Computed values

Compound  Case  Method  Remark  Energy of mixing from HAlO2 and HAlS2 as such sheets [meV/atom]
Al2 H2 O1 S3  two-dimensional (2D) nanosheet  GGA-PBE  doubtful: the cell and its end members may not have kept one structure  102.4